Simulation summary

Q: What does HSE06+SOC give for electrons in Tl3TaS4 (I-43m)?
A: The 300 K Seebeck coefficient when doped to 1e+18 carriers per cubic centimeter is -494 μV K⁻¹, the 300 K Seebeck coefficient when doped to 1e+19 carriers per cubic centimeter is -299 μV K⁻¹, the 300 K Seebeck coefficient when doped to 1e+20 carriers per cubic centimeter is -126 μV K⁻¹ and the 300 K Seebeck coefficient when doped to 1e+21 carriers per cubic centimeter is -48 μV K⁻¹.

Task: estimate the r²SCAN+SOC result for holes in Y3WB7 (Cmcm) (remark: The undoped crystal's own electrons and holes change the coefficient by 10 μV/K or more up to 10²¹ per cm³ at 300 K, up to 10²¹ at 600 K and up to 10²¹ at 900 K, and the second set's often at heavier doping and lower temperature too. Those values, of which some even have their sign reversed, hang on the overlap, and on giving electrons and holes the same relaxation time. r2SCAN can close a real gap. HSE06 gives these bands no gap).
Answer: 300 K Seebeck coefficient when doped to 1e+18 carriers per cubic centimeter -19 μV K⁻¹, 300 K Seebeck coefficient when doped to 1e+19 carriers per cubic centimeter -18 μV K⁻¹, 300 K Seebeck coefficient when doped to 1e+20 carriers per cubic centimeter -11 μV K⁻¹ and 300 K Seebeck coefficient when doped to 1e+21 carriers per cubic centimeter 45 μV K⁻¹

Task: estimate the HSE06+SOC result for CB electrons in tetragonal Bi₄Ti₃O₁₂.
Answer: 300 K Seebeck coefficient when doped to 1e+18 carriers per cubic centimeter -412 μV K⁻¹, 300 K Seebeck coefficient when doped to 1e+19 carriers per cubic centimeter -223 μV K⁻¹, 300 K Seebeck coefficient when doped to 1e+20 carriers per cubic centimeter -67 μV K⁻¹ and 300 K Seebeck coefficient when doped to 1e+21 carriers per cubic centimeter -37 μV K⁻¹

Task: estimate the r²SCAN+SOC result for p-type carriers in CaSiTeO₆ (P312, trigonal) (remark: The holes are so heavy that they may hop rather than move in bands, which the calculation assumes).
Answer: 300 K Seebeck coefficient when doped to 1e+18 carriers per cubic centimeter 817 μV K⁻¹, 300 K Seebeck coefficient when doped to 1e+19 carriers per cubic centimeter 618 μV K⁻¹, 300 K Seebeck coefficient when doped to 1e+20 carriers per cubic centimeter 420 μV K⁻¹ and 300 K Seebeck coefficient when doped to 1e+21 carriers per cubic centimeter 225 μV K⁻¹